Within r2SCAN+rVV10, the reaction O-H* + MoCl5 → O-MoCl4* + HCl at a full inhibitor layer of benzenethiol (bound by PhSH + OH* → C6H5S* + H2O; 2.7 per nm²), less one molecule per cell, on amorphous Al2O3 with 7.2×10¹⁴ OH/cm² (A = 1.11 nm² per cell) (remark: one patch of a glass that a learned potential made; the slab has a lower form) is found to have a reacting H-Cl distance at the transition state of 1.44 Å, a reacting Mo-O distance at the transition state of 1.95 Å, a reacting O-H distance at the transition state of 1.35 Å and a reacting Mo-Cl distance at the transition state of 2.79 Å. The reaction [C7H17NO2Si]H* + MoO2Cl2 → [C7H17NO2Si]MoO2Cl* + HCl at a full inhibitor layer of (3-aminopropyl)triethoxysilane (bound by APTES + H* → SiC7H18NO2* + C2H6O; 1.4 per nm²) on amorphous SiO2 with 4.1×10¹⁴ OH/cm² (A = 1.45 nm² per cell) was studied in r2SCAN+rVV10 (remark: one patch of a glass that a learned potential made; the slab has a lower form), where its reacting H-Cl distance at the transition state equals 1.54 Å, its reacting Mo-N distance at the transition state equals 2.05 Å, its reacting N-H distance at the transition state equals 1.30 Å and its reacting Mo-Cl distance at the transition state equals 3.89 Å. Within r2SCAN+rVV10, the reaction O-H* + MoO2Cl2 → O-MoO2Cl* + HCl at a full inhibitor layer of butanethiol (bound by BuSH + OH* → C4H9S* + H2O; 3.3 per nm²) on amorphous HfO2 with 6.7×10¹⁴ OH/cm² (A = 1.19 nm² per cell) (remark: one patch of a glass that a learned potential made) is found to have a reacting H-Cl distance at the transition state of 1.42 Å, a reacting Mo-O distance at the transition state of 2.15 Å, a reacting O-H distance at the transition state of 1.44 Å and a reacting Mo-Cl distance at the transition state of 2.86 Å.